Q: What does r2SCAN give for orthorhombic VCo₅ (space group Cmmm)?
A: The local magnetic moment on V is -1.21 μ_B.

Task: estimate the r2SCAN+rVV10 result for orthorhombic EuAtCl (space group Pnma).
Answer: local magnetic moment on Eu 6.90 μ_B and local magnetic moment on At -0.04 μ_B

Q: What does r2SCAN+U give for Ac2FePuO8 (space group P-1)?
A: The local magnetic moment on Fe is 2.57 μ_B and the local magnetic moment on Pu is 1.03 μ_B.

Task: estimate the r2SCAN result for V4GeC2 (space group R-3m).
Answer: local magnetic moment on C -0.04 μ_B

Task: estimate the r2SCAN+U result for Na4LiVCl8 (space group Cmmm).
Answer: local magnetic moment on V 1.77 μ_B

Task: estimate the r2SCAN result for orthorhombic Sc₃CoSi₂ (space group Pnma).
Answer: local magnetic moment on Co 0.81 μ_B

Task: estimate the r2SCAN result for Sc2NiPd5 (space group Pbam).
Answer: local magnetic moment on Ni 0.64 μ_B

Q: What does r2SCAN+rVV10 give for monoclinic C₁₄H₈CuN₄S₂ (space group C2/c)?
A: The local magnetic moment on Cu is 0.68 μ_B.

Q: What does r2SCAN give for orthorhombic BaRhOF₄ (space group Pbcm)?
A: The local magnetic moment on Rh is 0.48 μ_B and the local magnetic moment on O is 0.29 μ_B.

Task: estimate the r2SCAN result for Ti2NbPt3 (space group Imma).
Answer: local magnetic moment on Nb -0.06 μ_B

Q: What does r2SCAN+U give for trigonal Rb₂PuF₆ (space group P3̄m1)?
A: The local magnetic moment on Pu is 3.50 μ_B.

Q: What does r2SCAN+U give for monoclinic NiCo₂SiO₄ (space group Cm)?
A: The local magnetic moment on Ni is 0.89 μ_B and the local magnetic moment on Co is 2.37 μ_B.